Compound  Symmetry  System  Method  Remark  Result
PdV  -  (001) slab, thickness of about 12 Å, with substitution of the outermost Pd by Ag  r2SCAN  doubtful  density of states within about 0.2 eV of the Fermi level 1.125 states/eV per atom
Sn2Ca4N  -  (001) slab, approximately 7 Å thick, indexed in the ordered unit cell, with Sr on the outermost Ca sites  r2SCAN  -  density of states within about 0.2 eV of the Fermi level 0.866 states/eV per atom
BiIn3Ba  -  (100) slab, thickness of about 7 Å, with substitution of the outermost In by Pb  SOGGA  doubtful  density of states within about 0.2 eV of the Fermi level 0.540 states/eV per atom
rhombohedral Ga2AuBa (11-20)  R-3m, No. 166  film 8.8 angstroms in thickness  r2SCAN  -  density of states within about 0.2 eV of the Fermi level 0.459 states/eV per atom
Ta2Mo  C2/m  (100) surface, 4.0 Å film  PBEsol  doubtful  density of states within about 0.2 eV of the Fermi level 1.542 states/eV per atom
tetragonal Pd2BaSb2  P4/nmm, No. 129  -  optB86b-vdW  -  density of states within about 0.2 eV of the Fermi level 0.544 states/eV per atom
MnGaSi  I4/mmm  -  r2SCAN  -  density of states within about 0.2 eV of the Fermi level 0.458 states/eV per atom
monoclinic Au6Zr2Sc (100)  C2/m, No. 12  film 4.3 angstroms in thickness  HSE06  -  density of states within about 0.2 eV of the Fermi level 0.542 states/eV per atom
orthorhombic Cu3Ag7  Amm2, No. 38  -  BEEF-vdW  -  density of states within about 0.2 eV of the Fermi level 0.266 states/eV per atom
tetragonal AuPt3 (110)  P4/mmm, No. 123  film 3.9 angstroms in thickness  PBEsol  -  density of states within about 0.2 eV of the Fermi level 1.894 states/eV per atom
orthorhombic Zn2ZrSc  Cmcm, No. 63  -  r²SCAN+D3(BJ)-ATM  -  density of states within about 0.2 eV of the Fermi level 0.732 states/eV per atom
hexagonal AlYSi  P-62m, No. 189  -  rMS-RPBEl  -  density of states within about 0.2 eV of the Fermi level 0.314 states/eV per atom
Pd3Te2  -  (010) film, about 11 Å thick  PBEsol  -  density of states within about 0.2 eV of the Fermi level 0.624 states/eV per atom
orthorhombic CrWB (100)  Pnma, No. 62  film 8.8 angstroms in thickness  LDA  -  density of states within about 0.2 eV of the Fermi level 0.753 states/eV per atom
rhombohedral TaSe2  R-3m, No. 166  ultrathin sheet, thickness 1 layer  HSEsol  -  density of states within about 0.2 eV of the Fermi level 0.490 states/eV per atom
Fe3As  P63/mmc  (0001) surface, 4.2 Å film  HSE06  -  density of states within about 0.2 eV of the Fermi level 0.377 states/eV per atom; spin polarisation near the Fermi level -20.00 %; largest spin moment on one atom 3.275 μB
CaNiRuGe2  I-4m2  (100) surface, 6.0 Å film  vdW-DF-C09  -  density of states within about 0.2 eV of the Fermi level 0.707 states/eV per atom
tetragonal Rh8W (100)  I4/mmm, No. 139  film 8.1 angstroms in thickness  HSE06  -  density of states within about 0.2 eV of the Fermi level 0.846 states/eV per atom
tetragonal Co4Fe (100)  I4/m, No. 87  film 9.4 angstroms in thickness  PBEsol  -  density of states within about 0.2 eV of the Fermi level 1.128 states/eV per atom; spin polarisation near the Fermi level -70.11 %; largest spin moment on one atom 2.800 μB
cubic AlIrFeNb (110)  F-43m, No. 216  film 8.6 angstroms in thickness  r2SCAN  -  density of states within about 0.2 eV of the Fermi level 0.648 states/eV per atom; spin polarisation near the Fermi level -19.14 %; largest spin moment on one atom 2.638 μB
Pt2YMg  -  (110) slab, thickness of about 7 Å, with substitution of the outermost Mg by Cd  BEEF-vdW  -  density of states within about 0.2 eV of the Fermi level 0.257 states/eV per atom
rhombohedral Sn3ZnAu3 (0001)  R-3, No. 148  film 11.5 angstroms in thickness  HSE06  -  density of states within about 0.2 eV of the Fermi level 0.350 states/eV per atom
tetragonal AgSr8 (001)  I4/mmm, No. 139  film 8.8 angstroms in thickness  HSE06  doubtful  density of states within about 0.2 eV of the Fermi level 0.860 states/eV per atom
ZnAuPd2  -  (110) slab, thickness of about 9 Å, with substitution of the outermost Au by Ag  LDA  -  density of states within about 0.2 eV of the Fermi level 0.263 states/eV per atom